Calculated properties

| formula | space group | case | method | remark | surface energy relative to the bulk and H2 molecules [J/m²] |
|---|---|---|---|---|---|
| Ge2Si | C2/c, No. 15 | (001)-oriented surface, hydrogen-terminated film, 16.2 Å thick | PBEsol | - | 0.245 |
| wurtzite Si0.5Ge0.5 | P63mc, No. 186 | (11-20)-oriented surface, hydrogen-terminated film, 3.9 Å thick | r2SCAN | doubtful: it includes the strain energy of another functional's geometry | 0.230 |